Si on Hf's site near the interface of monoclinic HfO2(001) on amorphous SiO2, 3.9 Å into the monoclinic HfO2 from interface 1, at a site bonded to 7 O by TASK (remark: one site in one model; a metastable level in HSE06; includes a wider rearrangement of the stack; the same calculation in HSE06 missed its lab check) => Fermi level above the monoclinic HfO2 VBM at which charge states +1 and 0 have equal formation energy 0.77 eV